Calculated properties

Formula; Space group; System; Functional; Remark; Result
α-cristobalite SiO2(101) with 4.9 single silanols per nm²; -; "band of the bend of OH bonded to Si (mixed with the motion of the slab's own bonds; the lower in wavenumber of 2 such; 2 modes per cell) at the reacting site after the step O-SiMe3* + ZrCl4 → O-ZrCl3* + SiMe3Cl (earlier: SiMe3(NMe2) binds at O-H and loses NMe2 as HNMe2), 1.6 nm² cell"; rev-vdW-DF2; "such values missed their lab check in r2SCAN+rVV10; the product may have lower forms; less sure, as it couples to atoms that were held"; harmonic wavenumber (intensity-weighted mean) 846 cm-1
chlorine-passivated Si0.5Ge0.5(100)-2×1 surface (one Cl on each dimer atom); -; "O atom (in Cl2MoO2; bonded to Mo) of reacted MoO2Cl2 (turned into Cl3MoO2 (with Cl from the slab, on Si)), areal coverage of 0.82 per square nanometer"; r2SCAN on r2SCAN+rVV10 geometries; "one random arrangement of the alloy; other products may be lower"; Bader charge of O (ground state) -0.67 e
short-circuited Mo(110)/Hf0.5Zr0.5O2(001)/Mo(110) capacitor with a polar Pca2_1 film; -; 8 cation planes thick, ordered alloy, bcc Mo strained to fit the film, abrupt single-domain model, polarization counted from cubic fluorite, with 1/2 H added for each outermost cation at its top interface, at the top electrode; RPBE on r2SCAN+rVV10 geometries; "the same calculation in r2SCAN+rVV10 missed its lab check; includes any change in the interface's bonding"; change in the electron barrier on polarization switching (pointing away from the electrode minus toward it) -0.41 eV
molybdenum disilicide; I4/mmm, No. 139; vacancy-assisted cobalt migration, substitutional on the Mo site, paired with a Mo vacancy, chemical potentials limited by the elemental phases or spontaneous vacancy formation, competing compounds neglected; DFT-r2SCAN; "this method missed its lab check; may not be converged with the cell's size; an upper bound; a lower path may be missing; diffusion in real samples may be far faster"; "activation energy of diffusion with equilibrium vacancies (Mo-rich) 10.20 eV; activation energy of diffusion with equilibrium vacancies (Si-rich) 8.79 eV"
amorphous Ga-Zn mixed oxide with a molar Ga-to-Zn ratio of 5:1; -; "Ga atom (bonded to 4 O; 3.89 Å from the defect) at an O vacancy holding one H (charge +1; as H on metal; the missing O was bonded to 3 Ga; nearest metals Ga at 1.7 Å, Ga at 2.7 Å, Ga at 2.8 Å, Ga at 3.1 Å and Ga at 3.4 Å)"; DFT-r2SCAN; "such values missed their lab check; a learned potential made the glass"; "quadrupole coupling C_Q of ⁷¹Ga -17.5 MHz; field-gradient asymmetry η 0.16"
amorphous Ga-Zn oxide (Ga:Zn = 1:1); -; "Zn atom (neighbours O at 2.00, 2.01 and 2.03 Å; H at 1.62 Å; nearest metal Ga at 2.77 Å; 1.59 Å from the defect) at an O vacancy holding one H (charge 0; as H on metal; the missing O was bonded to 1 Ga and 2 Zn; nearest metals Zn at 1.6 Å, Ga at 1.9 Å, Zn at 1.9 Å, Ga at 3.3 Å and Ga at 3.4 Å)"; HSE06 on r2SCAN geometries; "not checked against measurements; a learned potential made the glass; the isotropic part lacks core polarization; this form is never the stable one in HSE06"; "isotropic ⁶⁷Zn hyperfine coupling -14.3 MHz; principal ⁶⁷Zn hyperfine value (smallest in size) -4.0 MHz; principal ⁶⁷Zn hyperfine value (middle in size) -15.9 MHz; principal ⁶⁷Zn hyperfine value (largest in size) -22.9 MHz"
Ir(111), with a quarter layer of O in fcc hollows (2×2); -; I atom (bonded to Ti) of intact adsorbed TiI4, coverage 0.98 per nm²; r2SCAN ΔSCF on r2SCAN+rVV10 geometries; "its lab check passed, but had no case like this; at best metastable, as a reacted form is lower; a bond of the surface opens"; core-level I 3d5/2 binding energy (from the Fermi level, calibrated to one measured line) 618.32 eV
luzonite Ga0.75Al0.25As; P-43m, No. 215; cobalt replacing aluminum (CoAl), atomically ordered alloy; DD-RSH-CAM; this charge state isn't settled; "distance from the Co atom to its nearest neighbour, As (charge -1) 2.46 Å; displacement of the Co atom from the lattice site (charge -1) 0.00 Å"
the reaction cyclo[CH2CH2CH2CH2CH2CH]* → cyclo[CH2CH2CH2CH2CHCH]* + H* on Rh(100); -; -; optB88-vdW//rev-vdW-DF2; not checked against measurements; reaction energy (each species adsorbed separately) -0.31 eV
unsupported (101) nanosheet comprising 6 cationic layers of t-ZrO2 (P42/nmc); -; indexing cell 3.6 × 3.6 × 5.2 Å, 1×2 surface supercell, bare faces, 2 La-for-Zr and 1 O vacancy per 91 Å² cell, dopants in the second cation layer from the surface; r2SCAN+rVV10; not checked against measurements; "mean change on doping in the bond vectors of cation layer 1 (counted from the face near the dopants) 0.46 Å; mean change on doping in the bond vectors of cation layer 2 (counted from the face near the dopants) 0.30 Å; mean change on doping in the bond vectors of cation layer 3 (counted from the face near the dopants) 0.12 Å; mean change on doping in the bond vectors of cation layer 4 (counted from the face near the dopants) 0.05 Å; mean change on doping in the bond vectors of cation layer 5 (counted from the face near the dopants) 0.04 Å; mean change on doping in the bond vectors of cation layer 6 (counted from the face near the dopants) 0.05 Å"
a-InGaZnO (In:Ga:Zn = 3:1:1); -; "Zn atom (bonded to 4 O; 3.97 Å from the defect) at interstitial H (charge -1; as H on metal; nearest metals In at 1.7 Å, Ga at 2.4 Å, Ga at 2.9 Å, In at 2.9 Å and In at 3.2 Å)"; LAK on r2SCAN geometries; "such values missed their lab check; a learned potential made the glass; usually not the lowest form at this charge; the sign means little, as η is near 1"; quadrupole coupling C_Q of ⁶⁷Zn 15.4 MHz
In-site-doped InAs (F-43m) with 5.6×10²⁰ Ca atoms per cm³ (3.12% of that sublattice); -; periodically arranged neutral impurities, cell dimensions from r2SCAN+rVV10 for the undoped crystal, no spin-orbit interaction; TASK on r2SCAN geometries; not checked against measurements; number of free holes per dopant 1
clean Si(001)-2×1; -; band of the bend of SiH bonded to B, two Si and Sn (2 modes per cell) at the reacting site after the step BH3(g) → BH2* + H* (at the two atoms of one dimer (bare Si and bare Sn)), 2.4 nm² cell; r2SCAN+rVV10; the product may have lower forms; share of the named motion in the band 65 %
amorphous HfO2 with 6.7 OH groups/nm²; -; "O atom (bonded to C, and to Hf of the surface; accepting an H bond from O) of intact adsorbed HCHO, areal coverage of 0.84 per square nanometer"; PBEsol ΔSCF on r2SCAN+rVV10 geometries; "not checked against measurements; one small patch, and a learned potential made the glass; at best metastable, as a reacted form is lower; a bond of the surface opens"; core-level O 1s binding-energy shift (relative to O bonded to C in gaseous HCHO) -3.44 eV
initially bare Co(0001), after adsorbing 14.3 H per nm²; -; 0.63 nm² cell; r2SCAN+rVV10; this method missed its lab check on level shifts; "work function 5.01 eV; change in work function from the unmodified surface -0.07 eV"
InAl3P4; P-43m; Ca on Al's site, an ordered alloy, in the growth that favours it most, with chemical potentials relative to the elements of -2.4 eV for Ca and -1.25 eV for Al; r2SCAN with HSE06 band edges; "not converged with the cell's size; the defect may not keep this charge in a larger cell; not checked against measurements"; formation energy with Fermi level at valence band top (charge +1) 3.04 eV